Within r²SCAN+rVV10, AcThTe6 in Amm2 is found to have an average QTAIM atomic volume of Ac of 25.3 Å3, an average QTAIM atomic volume of Th of 23.2 Å3 and an average QTAIM atomic volume of Te of 35.8 Å3.
BiNiSc2O6 in R3 was studied in r²SCAN+U, where its average QTAIM atomic volume of Bi equals 15.8 Å3, its average QTAIM atomic volume of Ni equals 9.6 Å3, its average QTAIM atomic volume of Sc equals 8.5 Å3 and its average QTAIM atomic volume of O equals 13.3 Å3.
NaB12CP in Ima2 was studied in DFT-r2SCAN, where its average QTAIM atomic volume of Na equals 7.3 Å3, its average QTAIM atomic volume of B equals 7.1 Å3, its average QTAIM atomic volume of C equals 13.2 Å3 and its average QTAIM atomic volume of P equals 15.5 Å3.
Within DFT-r2SCAN, MgTiPdPt in F-43m is found to have an average QTAIM atomic volume of Mg of 5.1 Å3, an average QTAIM atomic volume of Ti of 9.8 Å3, an average QTAIM atomic volume of Pd of 21.2 Å3 and an average QTAIM atomic volume of Pt of 26.1 Å3.
Zr7Te in Fm-3m was studied in DFT-r2SCAN, where its average QTAIM atomic volume of Zr equals 21.5 Å3 and its average QTAIM atomic volume of Te equals 30.3 Å3.
Within DFT-r2SCAN, Pd7SbP2 in I4/mmm is found to have an average QTAIM atomic volume of Pd of 16.1 Å3, an average QTAIM atomic volume of Sb of 18.2 Å3 and an average QTAIM atomic volume of P of 12.9 Å3.
Ti2Cr3Co in R-3m was studied in DFT-r2SCAN, where its average QTAIM atomic volume of Ti equals 10.7 Å3, its average QTAIM atomic volume of Cr equals 14.2 Å3 and its average QTAIM atomic volume of Co equals 15.9 Å3.
Within DFT-r2SCAN, Ca2AgTeO6 in P1 is found to have an average QTAIM atomic volume of Ag of 15.6 Å3, an average QTAIM atomic volume of Ca of 12.2 Å3, an average QTAIM atomic volume of Te of 8.7 Å3 and an average QTAIM atomic volume of O of 14.0 Å3.
Within DFT-r2SCAN, Ba2NiRuGa6 in R-3m is found to have an average QTAIM atomic volume of Ba of 26.7 Å3, an average QTAIM atomic volume of Ni of 17.0 Å3, an average QTAIM atomic volume of Ru of 21.9 Å3 and an average QTAIM atomic volume of Ga of 20.4 Å3.
La2YScS4 in P2/m was studied in DFT-r2SCAN, where its average QTAIM atomic volume of La equals 22.9 Å3, its average QTAIM atomic volume of Y equals 14.8 Å3, its average QTAIM atomic volume of Sc equals 11.3 Å3 and its average QTAIM atomic volume of S equals 26.7 Å3.
Y10NiCd3 in P63/mmc was studied in DFT-r2SCAN, where its average QTAIM atomic volume of Y equals 23.0 Å3, its average QTAIM atomic volume of Ni equals 33.5 Å3 and its average QTAIM atomic volume of Cd equals 39.2 Å3.
ordered In4.5Ga0.5Bi in P4/mmm was studied in DFT-r2SCAN, where its average QTAIM atomic volume of In equals 26.2 Å3, its average QTAIM atomic volume of Ga equals 23.0 Å3 and its average QTAIM atomic volume of Bi equals 32.6 Å3.
Within r²SCAN+rVV10, Ag2ScSn3Te6 in C2/m is found to have an average QTAIM atomic volume of Ag of 20.9 Å3, an average QTAIM atomic volume of Sc of 12.2 Å3, an average QTAIM atomic volume of Sn of 24.5 Å3 and an average QTAIM atomic volume of Te of 35.7 Å3.
Within DFT-r2SCAN, Hf3CN2 in P-3m1 is found to have an average QTAIM atomic volume of Hf of 11.1 Å3, an average QTAIM atomic volume of C of 13.4 Å3 and an average QTAIM atomic volume of N of 12.4 Å3.
SrNi in Cmcm was studied in DFT-r2SCAN, where its average QTAIM atomic volume of Sr equals 22.8 Å3 and its average QTAIM atomic volume of Ni equals 28.8 Å3.
YPdPtSi2 in P4/nmm was studied in DFT-r2SCAN, where its average QTAIM atomic volume of Y equals 15.0 Å3, its average QTAIM atomic volume of Pd equals 19.5 Å3, its average QTAIM atomic volume of Pt equals 25.8 Å3 and its average QTAIM atomic volume of Si equals 12.7 Å3.